First-principles data

Q: What does rev-vdW-DF2 give for an ordered monolayer of the silanetriol C4H12O3Si (O-H* + R-Si(OH)3 → O-Si(OH)2R* + H2O, R = butyl) on hydroxylated monoclinic HfO2(-111) with 2.3 terminal and 2.3 bridging OH per nm² (packing density 2.29 molecules/nm², 1 per supercell) (remark: this kind of calculation missed its lab check; such tilts were far too large; the silanes aren't cross-linked; protons moved, so the layer isn't quite the equation's product; includes a rearrangement of the surface)?
A: The tilt of the tails from the surface normal is 72 degrees.

Q: What does DD-PBE0 on HSE06 geometries give for Ge on Ga's site next to Ti on Ga's site in beta-Ga2O3 [C2/m] (charge +1, spin 1/2, on the Ga site with 4 O at a mean 1.84 Å and the Ga site with 6 O at a mean 2.00 Å, about C1 symmetry, nucleus: O with 2 Ga at 1.82 to 1.94 Å and 1 Ti at 2.00 Å, 2.0 Å from the atom with the most spin)?
A: The isotropic ¹⁷O hyperfine coupling a is 5.07 MHz, the axial ¹⁷O hyperfine coupling b (A∥ = a + 2b) is -2.29 MHz, the quadrupole coupling eQVzz/h of ¹⁷O is -4.05 MHz and the net spin on the atom (in its Voronoi cell) is 0.020 electrons.